Calculated properties

| formula | system | theory | remark | result |
|---|---|---|---|---|
| amorphous In-Ga-Zn oxide (In:Ga:Zn = 2:1:3) | O atom (neighbours Ga at 1.93 Å (which has 4 O), In at 2.08 Å (5 O), In at 2.23 Å (6 O); 1.95 Å from the defect) at an O vacancy (charge +2; the missing O was bonded to 3 In and 1 Zn; nearest metals In at 2.1 Å, In at 2.4 Å, In at 2.7 Å, Zn at 2.8 Å and Zn at 3.4 Å) | LAK on r²SCAN geometries | such values missed their lab check; a learned potential made the glass; includes a lasting rearrangement of the glass | quadrupole coupling C_Q of ¹⁷O 4.94 MHz; field-gradient asymmetry η 0.82 |
| amorphous oxide of Ga and Zn in the atomic ratio 1:1 | O atom (bonded to 2 Ga and 2 Zn at 1.89 to 2.13 Å), defect-free, quenched sample 6 | r2SCAN meta-GGA | such values missed their lab check; a learned potential made the glass | quadrupole coupling C_Q of ¹⁷O 2.59 MHz; field-gradient asymmetry η 0.81 |
| In-Ga-Zn oxide (amorphous, 1:3:6 metal atomic ratio) | O atom (bonded to 1 Ga and 2 Zn; 3.99 Å from the defect) at interstitial H (charge +1; as a hydroxyl; nearest metals Zn at 2.4 Å, Zn at 2.4 Å, Zn at 2.6 Å, Ga at 2.8 Å and Zn at 2.8 Å) | HSE06 on r²SCAN geometries | such values missed their lab check; a learned potential made the glass; includes a lasting rearrangement of the glass; the sign means little, as η is near 1 | quadrupole coupling C_Q of ¹⁷O 4.52 MHz |
| amorphous In-Ga-Zn oxide (In:Ga:Zn = 2:3:1) | O atom (bonded to 1 In and 2 Ga; 3.40 Å from the defect) at an O vacancy (charge 0; the missing O was bonded to 1 In and 2 Ga; nearest metals Ga at 1.6 Å, In at 1.7 Å, Ga at 2.8 Å, Ga at 3.2 Å and Ga at 3.6 Å) | HSE06 on r²SCAN geometries | such values missed their lab check; a learned potential made the glass; includes a lasting rearrangement of the glass | quadrupole coupling C_Q of ¹⁷O 4.52 MHz |
| In-Ga-Zn oxide (amorphous, 1:2:1 metal atomic ratio) | O atom (bonded to 1 In, 2 Ga and 1 Zn at 1.92 to 2.15 Å), defect-free, quenched sample 8 | HSE06 on r²SCAN geometries | such values missed their lab check; a learned potential made the glass; the sign means little, as η is near 1 | quadrupole coupling C_Q of ¹⁷O 1.62 MHz |
| amorphous Ga-Zn oxide (Ga:Zn = 5:1) | O atom (bonded to 3 Ga; 3.63 Å from the defect) at interstitial H (charge +1; as a hydroxyl; nearest metals Ga at 2.5 Å, Ga at 2.6 Å, Ga at 3.1 Å, Ga at 3.4 Å and Ga at 3.5 Å) | r2SCAN meta-GGA | such values missed their lab check; a learned potential made the glass | quadrupole coupling C_Q of ¹⁷O 6.02 MHz; field-gradient asymmetry η 0.09 |
| amorphous In-Ga oxide (In:Ga = 1:2) | O atom (bonded to 2 In and 1 Ga; 2.62 Å from the defect) at an O vacancy holding one H (charge +1; as H on metal; the missing O was bonded to 1 In and 2 Ga; nearest metals Ga at 1.9 Å, In at 2.3 Å, Ga at 2.5 Å, Ga at 2.8 Å and Ga at 3.5 Å) | LAK on r²SCAN geometries | such values missed their lab check; a learned potential made the glass | quadrupole coupling C_Q of ¹⁷O 4.29 MHz |
| amorphous oxide of In and Ga in the atomic ratio 2:1 | O atom (of a hydroxyl; neighbours In at 2.09 Å (which has 4 O), In at 2.35 Å (7 O), In at 2.53 Å (6 O); H at 0.974 Å; 0.97 Å from the defect) at interstitial H (charge -1; as a hydroxyl; nearest metals Ga at 2.3 Å, In at 2.4 Å, In at 2.5 Å, In at 2.7 Å and In at 2.8 Å) | r2SCAN meta-GGA | such values missed their lab check; a learned potential made the glass; it may ionize in a larger cell; metals trap two of the electrons, and in HSE06 such forms are almost never as stable as charge +1; the sign means little, as η is near 1 | quadrupole coupling C_Q of ¹⁷O -3.55 MHz; field-gradient asymmetry η 0.89 |
| amorphous phase of InGaZnO4 (3 K/ps quench) | O atom (bonded to 1 In, 1 Ga and 1 Zn; 3.90 Å from the defect) at an O vacancy holding two H (charge +2; as one H on metal and a hydroxyl; the missing O was bonded to 2 In and 2 Zn; nearest metals In at 2.1 Å, In at 2.1 Å, Zn at 2.2 Å, Zn at 2.5 Å and Ga at 3.4 Å) | HSE06 on r²SCAN geometries | such values missed their lab check; a learned potential made the glass | quadrupole coupling C_Q of ¹⁷O -3.14 MHz |
| In-Ga-Zn oxide (amorphous, 2:1:1 metal atomic ratio) | O atom (neighbours Ga at 1.88 Å (which has 3 O), In at 2.10 Å (5 O), In at 2.15 Å (5 O); 3.01 Å from the defect) at an O vacancy with one H 2.3 Å away (charge -1; as H on metal; the missing O was bonded to 1 In and 2 Ga; the metals nearest to the vacant site are Ga at 1.7 Å, In at 1.7 Å, Ga at 2.2 Å, Zn at 3.2 Å and In at 3.2 Å) | LAK on r²SCAN geometries | such values missed their lab check; a learned potential made the glass; it may ionize in a larger cell; metals trap two of the electrons, and in HSE06 such forms are almost never as stable as charge +1 | quadrupole coupling C_Q of ¹⁷O 4.07 MHz; field-gradient asymmetry η 0.46 |
| amorphous oxide of In and Zn in the atomic ratio 5:1 | O atom (bonded to 3 In; 3.97 Å from the defect) at an O vacancy (charge +2; the missing O was bonded to 3 In and 1 Zn; nearest metals Zn at 1.3 Å, In at 2.3 Å, In at 2.4 Å, In at 2.9 Å and Zn at 3.2 Å) | LAK on r²SCAN geometries | such values missed their lab check; a learned potential made the glass; includes a lasting rearrangement of the glass | quadrupole coupling C_Q of ¹⁷O 4.61 MHz |
| In-Ga-Zn oxide (amorphous, 1:4:1 metal atomic ratio) | O atom (bonded to 1 In and 2 Ga at 1.84 to 2.08 Å) (the lower in coupling of 2 such), defect-free, quenched sample 6 | r2SCAN meta-GGA | such values missed their lab check; a learned potential made the glass | quadrupole coupling C_Q of ¹⁷O 5.55 MHz; field-gradient asymmetry η 0.17 |
| In-Ga-Zn oxide (amorphous, 3:2:1 metal atomic ratio) | O atom (bonded to 2 In and 1 Ga; 3.37 Å from the defect) at an O vacancy with one H 2.0 Å away (charge -1; as H on metal; the missing O was bonded to 3 In and 1 Ga; the metals nearest to the vacant site are Ga at 1.8 Å, In at 1.8 Å, In at 2.2 Å, In at 2.4 Å and Ga at 3.8 Å) | r2SCAN meta-GGA | such values missed their lab check; a learned potential made the glass; it may ionize in a larger cell; metals trap two of the electrons, and in HSE06 such forms are almost never as stable as charge +1 | quadrupole coupling C_Q of ¹⁷O 6.01 MHz; field-gradient asymmetry η 0.31 |
| amorphous Ga-Zn oxide (Ga:Zn = 1:2) | O atom (bonded to 4 Zn; 2.97 Å from the defect) at an O vacancy with one H 2.8 Å away (charge -1; as H on metal; the missing O was bonded to 3 Ga; the metals nearest to the vacant site are Ga at 1.5 Å, Ga at 1.6 Å, Ga at 2.5 Å, Zn at 3.3 Å and Zn at 3.7 Å) | LAK on r²SCAN geometries | such values missed their lab check; a learned potential made the glass; metals trap two of the electrons, and in HSE06 such forms are almost never as stable as charge +1 | quadrupole coupling C_Q of ¹⁷O -1.70 MHz |
| amorphous oxide of In and Zn in the atomic ratio 1:2 | O atom (bonded to 2 In and 2 Zn; 2.96 Å from the defect) at an O vacancy holding two H (charge +2; as one H on metal and a hydroxyl; the missing O was bonded to 2 In and 2 Zn; nearest metals In at 2.1 Å, Zn at 2.1 Å, Zn at 2.4 Å, In at 2.8 Å and Zn at 3.0 Å) | HSE06 on r²SCAN geometries | such values missed their lab check; a learned potential made the glass | quadrupole coupling C_Q of ¹⁷O -0.73 MHz |
| amorphous In-Ga-Zn oxide (In:Ga:Zn = 2:1:2) | O atom (bonded to 2 Ga and 1 Zn; to 1 In, 2 Ga and 1 Zn without the defect; 2.90 Å from the defect) at an O vacancy holding two H (charge 0; as two H on metals; the missing O was bonded to 2 In and 1 Zn; nearest metals Zn at 2.0 Å, In at 2.1 Å, Zn at 2.9 Å, In at 3.1 Å and Zn at 3.4 Å) | HSE06 on r²SCAN geometries | such values missed their lab check; a learned potential made the glass; includes a lasting rearrangement of the glass | quadrupole coupling C_Q of ¹⁷O -3.63 MHz |
| amorphous oxide of In and Zn in the atomic ratio 2:1 | O atom (bonded to 2 In and 2 Zn; 3.52 Å from the defect) at an O vacancy holding one H (charge -1; as H on metal; the missing O was bonded to 2 In and 1 Zn; nearest metals In at 1.4 Å, In at 2.0 Å, Zn at 3.1 Å, Zn at 3.2 Å and In at 3.7 Å) | LAK on r²SCAN geometries | such values missed their lab check; a learned potential made the glass; metals trap two of the electrons, and in HSE06 such forms are almost never as stable as charge +1; includes a lasting rearrangement of the glass; the sign means little, as η is near 1 | quadrupole coupling C_Q of ¹⁷O 1.79 MHz |
| amorphous In-Ga-Zn oxide (In:Ga:Zn = 1:1:2) | O atom (bonded to 2 In and 2 Zn at 1.99 to 2.32 Å), defect-free, quenched sample 7 | r2SCAN meta-GGA | such values missed their lab check; a learned potential made the glass | quadrupole coupling C_Q of ¹⁷O 1.77 MHz; field-gradient asymmetry η 0.21 |
| amorphous oxide of Ga and Zn in the atomic ratio 1:5 | O atom (bonded to 1 Ga and 3 Zn; 2.90 Å from the defect) at an O vacancy (charge +2; the missing O was bonded to 2 Ga and 1 Zn; nearest metals Ga at 2.1 Å, Zn at 2.6 Å, Zn at 3.0 Å, Ga at 3.3 Å and Zn at 3.4 Å) | LAK on r²SCAN geometries | such values missed their lab check; a learned potential made the glass; the sign means little, as η is near 1 | quadrupole coupling C_Q of ¹⁷O -2.85 MHz |
| In2O3 (amorphous) | O atom (bonded to 3 In; 3.70 Å from the defect) at interstitial H (charge +1; as a hydroxyl; nearest metals In at 2.6 Å, In at 2.6 Å, In at 2.6 Å, In at 2.7 Å and In at 2.8 Å) | r2SCAN meta-GGA | such values missed their lab check; a learned potential made the glass | quadrupole coupling C_Q of ¹⁷O 4.66 MHz; field-gradient asymmetry η 0.47 |
| amorphous oxide of In and Ga in the atomic ratio 3:1 | O atom (bonded to 2 In and 1 Ga at 1.93 to 2.07 Å), defect-free, quenched sample 5 | r2SCAN meta-GGA | such values missed their lab check; a learned potential made the glass | quadrupole coupling C_Q of ¹⁷O 3.64 MHz; field-gradient asymmetry η 0.17 |
| Ga2O3 (amorphous) | O atom (bonded to 3 Ga at 1.88 to 1.96 Å), defect-free, quenched sample 8 | r2SCAN meta-GGA | such values missed their lab check; a learned potential made the glass | quadrupole coupling C_Q of ¹⁷O 3.24 MHz; field-gradient asymmetry η 0.38 |
| In-Ga-Zn oxide (amorphous, 3:1:1 metal atomic ratio) | O atom (bonded to 1 In, 2 Ga and 1 Zn; 3.72 Å from the defect) at interstitial H (charge +1; as a hydroxyl; nearest metals Zn at 2.3 Å, Zn at 2.5 Å, In at 2.6 Å, In at 2.8 Å and In at 2.8 Å) | LAK on r²SCAN geometries | such values missed their lab check; a learned potential made the glass; includes a lasting rearrangement of the glass | quadrupole coupling C_Q of ¹⁷O 2.97 MHz |
| amorphous oxide of In and Ga in the atomic ratio 1:5 | O atom (bonded to 1 In and 3 Ga; 3.19 Å from the defect) at an O vacancy (charge 0; the missing O was bonded to 3 Ga; nearest metals Ga at 1.5 Å, Ga at 2.0 Å, Ga at 2.1 Å, In at 3.5 Å and Ga at 3.7 Å) | HSE06 on r²SCAN geometries | such values missed their lab check; a learned potential made the glass | quadrupole coupling C_Q of ¹⁷O -2.37 MHz |